compound; symmetry; system; method; result
C6H16B2Cl4N2; P-1; +4.5% biaxial strain in the (001) plane; HSE06+D3; "unit-cell parameter a 6.699 Å; b 7.252 Å; c-axis length 7.671 Å; volumetric mass density 1.458 g/cc; average nearest-neighbor distance 1.248 Å; shortest C nearest-neighbour distance 1.084 Å"
AgF2H; R-3m, no. 166; -1% biaxial strain in the (0001) plane; PBEsol; "unit-cell parameter a 3.656 Å; c-axis length 14.24 Å; volumetric mass density 4.441 g/cc; average nearest-neighbor distance 1.469 Å; shortest Ag nearest-neighbour distance 2.442 Å; longest Ag bond length in the first coordination shell 2.442 Å"